{"compound": "CuZr4C2", "space_group": "Cmcm, No. 63", "method": "DFT-r2SCAN", "mean imaginary part of the interband dielectric function from 800 to 2500 nm": 32}
{"compound": "Mn3Ni3Te2O16", "space_group": "Cm, No. 8", "method": "r2SCAN+U", "incompressibility [GPa]": 129}
{"compound": "VGdF6", "space_group": "Fm-3m, No. 225", "method": "DFT-HSE06", "calculated band-gap energy [eV]": 3.56}
{"compound": "Ca3La3Pt4", "space_group": "Amm2", "method": "DFT-r2SCAN", "L*": 72, "CIELAB red-green coordinate a*": 4, "b*": 5, "C* (CIELAB color)": 6}
{"compound": "InSc2CuS4", "space_group": "Cmcm, No. 63", "method": "DFT-r2SCAN", "calculated band-gap energy [eV]": 0.28}
{"compound": "IrBa4I2Br", "space_group": "P2/m, No. 10", "method": "r2SCAN+rVV10", "absorptive part of the interband relative permittivity at 0.5 eV": 9.2, "absorptive part of the interband relative permittivity at 0.75 eV": 5.1, "absorptive part of the interband relative permittivity at 1 eV": 2.2, "absorptive part of the interband relative permittivity at 1.25 eV": 1.6, "absorptive part of the interband relative permittivity at 1.5 eV": 1.4, "absorptive part of the interband relative permittivity at 2 eV": 2.2}
{"compound": "La6Ge2Bi3Te", "space_group": "C2/m, No. 12", "method": "r2SCAN+rVV10", "Drude plasma frequency [eV]": 2.36, "√⟨v_F²⟩ [×10⁵ m/s]": 3.82, "ρ_0λ product [×10⁻¹⁶ Ω m²]": 36.2, "lowest plasma frequency ω_p [eV]": 1.91, "largest principal plasma frequency [eV]": 2.56, "resistivity scaling figure of merit ρλ for the best axis [×10⁻¹⁶ Ω m²]": 31.8}
{"compound": "AlZnRh2Y2", "space_group": "Ibam, No. 72", "method": "DFT-r2SCAN", "real permittivity ε′ at 633 nm": -7.3, "imaginary part of the dielectric function at 633 nm": 16}
{"compound": "Ni4Zn3Ga", "space_group": "Pmma", "method": "DFT-r2SCAN", "principal EFG component V_zz at the Ga site [×10²¹ V/m²]": -2.19, "Ga quadrupolar asymmetry parameter η_Q": 0.20, "absolute value of eQV_zz/h at the gallium nucleus [MHz]": 9.05, "highest nuclear quadrupole resonance frequency of gallium [MHz]": 4.56}
{"compound": "Ba4AsOTe", "space_group": "Cmcm, No. 63", "method": "r2SCAN+rVV10", "shortest Ba–O distance [angstrom]": 2.59, "shortest Ba–As distance [angstrom]": 3.21, "shortest Ba–Te distance [angstrom]": 3.51}
{"compound": "Cu2PdLa", "space_group": "Cmcm, No. 63", "method": "DFT-r2SCAN", "La 5d partial density of states at the Fermi level per eV per La atom": 0.66, "La 4f partial density of states at the Fermi level per eV per La atom": 0.079, "Pd 4d partial density of states at the Fermi level per eV per Pd atom": 0.15, "Cu 3d partial density of states at the Fermi level per eV per Cu atom": 0.073}
{"compound": "Ni2Co", "space_group": "P21/m, No. 11", "method": "DFT-r2SCAN", "formation energy per atom [eV/atom]": 0.02}
{"compound": "RhRb2I2Br4", "space_group": "Fmmm, No. 69", "method": "r2SCAN+rVV10", "calculated fundamental gap including spin–orbit effects [eV]": 0.00}
{"compound": "BaRh2InGa", "space_group": "P4/nmm", "method": "DFT-r2SCAN", "principal EFG component V_zz at the Ba site [×10²¹ V/m²]": -0.06, "Ba quadrupolar asymmetry parameter η_Q": 0.00, "absolute value of eQV_zz/h at the barium nucleus [MHz]": 0.358, "highest nuclear quadrupole resonance frequency of barium [MHz]": 0.179, "principal EFG component V_zz at the In site [×10²¹ V/m²]": -0.52, "In quadrupolar asymmetry parameter η_Q": 0.00}
{"compound": "Hf4AuN2S", "space_group": "P-6m2, No. 187", "method": "DFT-r2SCAN", "Au 5d partial density of states at the Fermi level per eV per Au atom": 0.11, "Hf 5d partial density of states at the Fermi level per eV per Hf atom": 0.49, "N 2p partial density of states at the Fermi level per eV per N atom": 0.063, "S 3p partial density of states at the Fermi level per eV per S atom": 0.060}
{"compound": "Ga2Pd2Mg", "space_group": "P4/mbm, No. 127", "method": "DFT-r2SCAN", "mean imaginary part of the interband dielectric function from 800 to 2500 nm": 35}
{"compound": "VSrRbBr6", "space_group": "P-31c, No. 163", "method": "r2SCAN+U+rVV10", "conduction-band effective mass [m₀]": 9.30}
{"compound": "SnAg2Sb", "space_group": "C2/m, No. 12", "system": "tin-119 Mössbauer spectra", "method": "DFT-r2SCAN", "chemical isomer shift of tin relative to SnO2 or CaSnO3 [mm/s]": 2.69, "tin quadrupole splitting Δ [mm/s]": 0.75, "principal EFG component V_zz at the Sn site [×10²¹ V/m²]": -8.73, "Sn quadrupolar asymmetry parameter η_Q": 0.49}
{"compound": "AuTm2", "space_group": "Pnma, No. 62", "method": "DFT-r2SCAN", "average net Bader charge per Tm atom [e]": 1.39, "average net Bader charge per Au atom [e]": -2.78}
{"compound": "Mn3Co2S8", "space_group": "C2/m, No. 12", "method": "DFT-r2SCAN", "elastic modulus c46 [GPa]": 2.5}
{"compound": "ZnPt4Mg2Si3", "space_group": "P-4m2, No. 115", "method": "DFT-r2SCAN", "volume [Å³/atom]": 16.4}
{"compound": "Ti3MnSr4O12", "space_group": "Im-3m, No. 229", "method": "r2SCAN + SOC", "magnetocrystalline anisotropy K [MJ/m³]": 0.0031, "magnetic anisotropy ΔE [meV per magnetic atom]": 0.0046}
{"compound": "Ag2Al2Te3S", "space_group": "C2", "method": "DFT-HSE06", "calculated E_g (direct) [eV]": 2.16, "calculated fundamental gap including spin–orbit effects [eV]": 2.03, "calculated direct band gap with SOC [eV]": 2.03}
{"compound": "BaAsH", "space_group": "P21/m", "method": "r2SCAN+rVV10", "energy above the convex hull [meV per atom]": 0.0, "cohesive energy per atom [eV/atom]": 3.45, "theoretical density [g cm⁻³]": 4.55}
{"compound": "RhZnTeO6", "space_group": "P-31c, No. 163", "method": "DFT-HSE06", "calculated E_g (direct) [eV]": 1.01}
{"compound": "CsZnAsTe3", "space_group": "P21/m", "method": "r2SCAN+rVV10", "number of 5p electrons per cesium atom in filled states": 6.0, "normalized first moment of the occupied Cs 5p projected density of states about the VBM [eV]": -8.67, "number of 3d electrons per zinc atom in filled states": 10, "normalized first moment of the occupied Zn 3d projected density of states about the VBM [eV]": -6.65, "number of 4s electrons per arsenic atom in filled states": 1.9, "normalized first moment of the occupied As 4s projected density of states about the VBM [eV]": -10.06}
{"compound": "CrZrP", "space_group": "Pnma, No. 62", "method": "DFT-r2SCAN", "incompressibility [GPa]": 148}
{"compound": "Ga8PtO8", "space_group": "Fm-3m, No. 225", "method": "DFT-r2SCAN", "energy above the convex hull [meV per atom]": 1, "cohesive energy per atom [eV/atom]": 4.76, "theoretical density [g cm⁻³]": 7.03, "energy of formation including the spin-orbit interaction [eV/atom]": -1.753}
{"compound": "Zn3Ag2Mg", "space_group": "Fmmm, No. 69", "method": "DFT-r2SCAN", "real permittivity ε′ at 633 nm": -18, "imaginary part of the dielectric function at 633 nm": 28}
{"compound": "SnFrSe2S", "space_group": "P-1, No. 2", "method": "r2SCAN+rVV10", "normalized first moment of the occupied S 3p projected density of states about the VBM [eV]": -1.99}
{"compound": "MoV8Ta3", "space_group": "P3m1, No. 156", "method": "DFT-r2SCAN", "volume-specific absorption cross-section σ_abs/V of a small sphere in H₂O (400–700 nm) [μm²/μm³]": 9.2, "volume-specific absorption cross-section σ_abs/V of a small sphere in H₂O (700–1350 nm) [μm²/μm³]": 2.8}
{"compound": "InMg4La5", "space_group": "P4/mmm, No. 123", "method": "DFT-r2SCAN", "fractional change in magnetic moment per fractional change in volume": 4.89, "hydrostatic bulk modulus [GPa]": 35.8}